Computed values

DFT-PBE predicts that Cu3TeS3Cl (R3m) (+1% biaxial strain in the (11-20) plane) has a strain normal to the (11-20) plane of -0.791 %.